PdCuPO (P4/nmm, No. 129); HSE; enthalpy of formation: -0.17 eV atom⁻¹